| Crystal | Symmetry | System | Theory | Remark | Result |
|---|---|---|---|---|---|
| reaction Rh(C2H4)2(acac)* → Rh(C2H4)2* + acac* on Rh(111) precovered with 11.4 Al per nm² | - | 1.57 nm² cell, acac: acetylacetonate | RPBE//rev-vdW-DF2 | the layer has a lower arrangement that the search missed; the surface itself rearranges; the search may have missed a lower arrangement of the layer; the clean surface's value is doubtful; it binds differently on the clean surface | ΔEa,app (covered − clean), with gas-phase reference states -2.75 eV |
| amorphous In-Zn oxide (In:Zn = 2:1) | - | Zn atom (bonded to 4 O; 2.68 Å from the defect) at an O vacancy (charge 0; the missing O was bonded to 3 In and 1 Zn; nearest metals In at 1.6 Å, In at 2.1 Å, In at 2.4 Å, Zn at 2.7 Å and In at 3.7 Å) | r2SCAN meta-GGA | not checked against measurements; a learned potential made the glass; it may ionize in a larger cell; with the core hole its sign may differ | Zn 1s binding energy shift without final-state effects, relative to the Zn average in the defect-free film 0.55 eV; change in the atom's initial-state Zn 1s binding energy on introducing the defect 0.30 eV |
| ZrCl4 adsorbed on bare Si(111), with adatoms and rest atoms (2×2) | - | coverage 0.65 per nm², reacted: split into ZrCl3 (on Si) and Cl (on Si), 1 Zr-Cl bond opened | r²SCAN+rVV10 | this method missed its lab check; other products may be lower | energy change on reactive adsorption of the gas-phase molecule (negative if exothermic) -1.64 eV |
| Zn at the Σ11 STGB (boundary plane (113), tilt axis [1-10]) in fcc Al | - | dopant on Al site, 1.08 dopant atoms/nm² | r2SCAN meta-GGA | - | minimum Zn-Al internuclear distance 2.63 Å; normal expansion relative to the clean grain boundary 0.00 Å |
| A-type La2O3 | - | vacancy–Ge complex (Va_La–Ge_La), charge -1, spin 1/2, about C1 symmetry, nucleus: O with 1 Ge at 1.76 Å and 3 La at 2.56 to 2.95 Å, 2.66 Å from the atom with the most spin | PBEsol on HSE06 geometries | this charge is never the stable one | ¹⁷O isotropic hyperfine coupling constant -12.9 MHz; anisotropic part b of the ¹⁷O hyperfine interaction (A∥ = a_iso + 2b) -20.4 MHz; ¹⁷O NQCC -5.07 MHz; net spin within the atom's Voronoi cell 0.132 electrons |
| manganese at the coincidence-lattice interface between Ru(0001) and the O-terminated (0001) face of α-quartz SiO2 | - | solute coverage 1 atom per 0.82 nm², 13:4 coincidence cell, 13.9° rotation, SiO2 strained -0.9% and -0.9% | DFT (PBEsol) | not checked against measurements; an idealized interface, with no sites tried inside the SiO2 | ΔE_seg for the most stable segregation site, bulk Ru substitutional reference (negative = attractive) -0.95 eV |
| Ti | P63/mmc, No. 194 | Be_i migration | RPBE on r²SCAN geometries | not checked against measurements | solution energy at the highest saddle point, relative to bulk Be 2.12 eV |
| Ge(100)-(2×1), with one SH and one H on each dimer, and every SH on the same side of the row | - | etch step (*Ge)2(*GeH)Ge(SH) + H2O(g) + H2O(g) → (*Ge)2Ge(OH)(SH) + *GeH2 + H2O(g) (H2O breaking the Ge-Ge dimer bond, with a second H2O as the proton's relay), at a site where one Ge atom starts bonded to S at 2.26, Ge at 2.45, Ge at 2.46, Ge at 2.50 Å, 1.28 nm² cell | r²SCAN+rVV10 | not checked against measurements | coadsorption energy of the two molecules before reaction (negative = bound) -1.07 eV; ΔE_rxn (separated reactants → separated products) -0.06 eV; reaction energy from the separated reactants to the adsorbed products, before desorption -0.45 eV; reaction energy of the product desorption step 0.39 eV |
| atomic Ni adsorbed on Ni-terminated δ-Ni2Si(100) (axes b < a < c) precovered with 8.6 SiCl per nm² | - | 1.05 nm² cell | r²SCAN+rVV10//rev-vdW-DF2 | the same calculation in rev-vdW-DF2 missed its lab check on clean surfaces; the layer rearranges into a lower form than its reference | formation energy referenced to solid Ni -0.49 eV; change in adsorption energy relative to the clean surface (positive = weaker binding) -0.68 eV |
| aqueous cleavage of the Si-Si bond of SiF2-Si on an edge of a ten-atom cage cut from silicon and capped with H, as on a (100) face (a cluster model of silicon) by acid hydrolysis with H3O⁺ | - | 1 M etchant, 3 more waters treated explicitly, associative channel | LC-ωPBE-D3(BJ)/SMD//B3LYP-D4 | this method missed its lab check; probably too high, as the hydronium must stay beside the bond | reactant-complex free energy at 25 °C, referenced to the free reactants 39.0 kJ/mol; free energy of intermediate 1 (adduct) at 25 °C with respect to the separated reactants 67.3 kJ/mol; Gibbs free energy of the second intermediate (adduct) relative to the separated reactants at 25 °C 85.0 kJ/mol; INT3 free energy at 25 °C referenced to infinitely separated reactants (after bond scission, with a new group on the reaction center) 136.2 kJ/mol; relative free energy of the product complex (PC) at 25 °C, with the sum of the isolated reactants set to zero -36.9 kJ/mol |
| interstitial O near the interface of HfO2 on Ge(001) | - | 1.1 Å into the Ge from interface 1, the upper (001) face of Ge against HfO2, bonded to 2 Ge at charge +2, bonded to 1 Ge + 1 Hf at charge -2 | HISS | one site in one model; shallow levels aren't counted; includes a wider rearrangement of the stack | charge state of lowest formation energy with EF at the germanium valence band edge 2 e; stable charge state with the Fermi level at the conduction band minimum of Ge 0.00 e |
| CoPtO2 delafossite | - | - | PBEsol + Boltzmann transport | the same calculation in r2SCAN missed its lab check; may not be converged | phonon-limited electrical resistivity along a at 295 K 2.55 micro-ohm cm; phonon-limited electrical resistivity along c at 295 K 2110 micro-ohm cm; orientationally averaged phonon-limited resistivity at 295 K 3.83 micro-ohm cm |
| Cl loss from MoO2Cl* to give MoO2* and Cl* on the Si-terminated (110) facet of Mo3Si already carrying 8.9 O adatoms per nm² | - | slab area 1.35 × 10⁻¹⁴ cm² per cell | RPBE//rev-vdW-DF2 | the layer has a lower arrangement that the search missed; the surface itself rearranges; the layer rearranges into a higher form than its reference, and a lower one may exist | ΔEa,app (covered − clean), with gas-phase reference states 1.06 eV |
| the reaction HCl* → Cl* + H* on Si-terminated NiSi2(111) precovered with 15.6 Ni per nm² | - | 1.15 nm² cell | harmonic transition-state theory on rev-vdW-DF2 | this method missed its lab check on clean surfaces' barriers | log10 of the forward rate coefficient in s⁻¹ at 200 °C 12.3; log10 of the forward rate coefficient in s⁻¹ at 300 °C 12.2; log10 of the forward rate coefficient in s⁻¹ at 400 °C 12.2; common logarithm of the rate constant of the back reaction in s⁻¹ per site, at 300 °C and unit coverages 8.8; base-10 logarithm of the reactive sticking coefficient at 300 °C 0.0 |
| GaN | - | F–P complex (F_i–P_N), charge -1, Cs symmetry, local vibrational mode: the 3rd highest of 9, mostly of atoms other than the defect's F, in a phonon gap | r2SCAN meta-GGA | the structure may be metastable in r2SCAN | modal KE fraction (N neighbour, 2.33 Å from defect F) 0.33; modal KE fraction (N neighbour, 2.34 Å from defect F) 0.27; modal KE fraction (N neighbour, 2.40 Å from defect F) 0.02 |
| interstitial In near the interface of amorphous SiO2 on amorphous InGaZnO4 (model 2) | - | 3.7 Å into the amorphous SiO2 from interface 2, bonded to 4 O at charge +3, bonded to 1 O at charge +1, Fermi level at the VBM of amorphous InGaZnO4, against tetragonal In | HISS | one site in one model; includes a wider rearrangement of the stack; not converged with the cell's size; a hybrid's energy for a metal is a doubtful reference; not checked against measurements | ΔEf, charge state +2 -6.24 eV |
| amorphous In-Ga-O with In:Ga = 1:2 | - | O atom (bonded to 4 In; 3.25 Å from the defect) at interstitial H (charge +1; as a hydroxyl; nearest metals Ga at 2.3 Å, In at 2.4 Å, In at 2.6 Å, Ga at 2.7 Å and In at 2.9 Å) | r2SCAN meta-GGA | such values missed their lab check; a learned potential made the glass | C_Q(¹⁷O) -3.00 MHz; EFG asymmetry parameter η 0.56 |
| Al8SbAs7 | F-43m, No. 216 | interstitial N atom (N_i), ordered alloy | HSE06 hybrid DFT | - | distance between N and its nearest neighbor As in the +1 charge state 1.81 Å; distance between N and its nearest neighbor As in the 0 charge state 1.81 Å; distance between N and its nearest neighbor Al in the -1 charge state 1.78 Å; distance between N and its nearest neighbor Al in the -3 charge state 1.90 Å |
| amorphous Ga-Zn-O with Ga:Zn = 2:1 | - | O atom (bonded to 3 Ga and 1 Zn; to 2 Ga and 1 Zn without the defect; 2.80 Å from the defect) at interstitial H (charge -1; as a hydroxyl; nearest metals Ga at 2.4 Å, Ga at 2.6 Å, Ga at 2.9 Å, Zn at 3.0 Å and Ga at 3.1 Å) | r2SCAN meta-GGA | not checked against measurements; a learned potential made the glass; metals trap two of the electrons; without the cell's charged background, about 0.2 eV higher per unit of positive charge; with the core hole its sign may differ | O 1s binding energy shift without final-state effects, relative to the O average in the defect-free film 0.82 eV; change in the atom's initial-state O 1s binding energy on introducing the defect 0.94 eV |
| gas-phase oxygen atom transfer reaction MoBr4 + N2O → MoOBr4 + N2 | - | - | CCSD(T)//ωB97X-D3(BJ) | the same calculation in ωB97M-V missed its lab check on transition metals' reaction enthalpies | ΔH_rxn at 298 K -290.6 kJ/mol |
| bare Cu(110) surface | - | one impact of a neutral 25 eV Ar atom, perpendicular impact on a slab at 0 K, lateral offsets of 1.25 Å from an uppermost Cu and 1.01 Å from Cu lying 1.1 Å below the top, depth positive below the highest host atom | r²SCAN molecular dynamics | one trajectory, not a mean | nearest-neighbor distance dNN of the projectile at 41.4 fs 1.55 Å; nearest-neighbor distance dNN of the projectile at 43.4 fs 1.58 Å; nearest-neighbor distance dNN of the projectile at 65 fs 2.01 Å; nearest-neighbor distance dNN of the projectile at 83.8 fs 2.73 Å; nearest-neighbor distance dNN of the projectile at 117.3 fs 3.76 Å; nearest-neighbor distance dNN of the projectile at 133.7 fs 4.10 Å |
| GaSb | - | Ga on the Sb site (Ga_Sb), most stable configuration of each charge state | HSE06 hybrid DFT | not checked against measurements | relaxation volume in charge state -1 with the Fermi level at the valence band maximum -7.8 Å^3; charge-state -1 relaxation volume, Fermi level pinned to the conduction band edge -32.3 Å^3; slope of defect formation energy vs. (001) biaxial tensile strain, charge state -1, Fermi level at VBM 30 meV/%; strain sensitivity of the defect formation energy under [110] uniaxial tensile stress, signed minimum over orientations (q = -1, Fermi level at VBM) -5 meV/%; formation energy change per unit tensile strain under [110] uniaxial stress, highest value over orientations, q = -1, EF at the valence band maximum 34 meV/% |
| Ba-substituted polar orthorhombic Hf0.5Zr0.5O2 with Ba on 6.25% of cation sites and 3.12% of the O sites vacant to compensate it | - | coherent with the (111) plane of the polar phase at -2% biaxial strain, in its own most stable orientation, one SQS supercell (Hf15Zr15Ba2O62) | r²SCAN+rVV10 | - | V/N_cation 33.35 Å^3; mean biaxial stress (tension positive) -7.9 GPa |
| MoO(OH)Br2* → MoOBr2* + OH* on the Mo/Si-terminated tetragonal MoSi2(110) surface | - | - | harmonic transition-state theory on RPBE//rev-vdW-DF2 | - | log10 of the forward rate coefficient in s⁻¹ at 200 °C 3.2; log10 of the forward rate coefficient in s⁻¹ at 300 °C 4.8; log10 of the forward rate coefficient in s⁻¹ at 400 °C 5.9; common logarithm of the rate constant of the back reaction in s⁻¹ per site, at 300 °C and unit coverages 7.2 |